Calculated properties

When MoO2I2* + Al* → MoO2I* + AlI* on Mo(111) is calculated with rev-vdW-DF2 (remark: the barrier may be far too high, as the path may not begin at the reactant's lowest pose), the Mo-I separation at the saddle point for the dissociating bond is 4.19 Å, the I-Al bond length in the transition state (forming bond) is 2.88 Å, the imaginary frequency of the transition state (magnitude, rigid slab) is 28 cm⁻¹, the total net Bader charge of the adsorbed species in the TS geometry is -1.42 e and the ZPVE correction to the forward barrier height is -0.02 eV.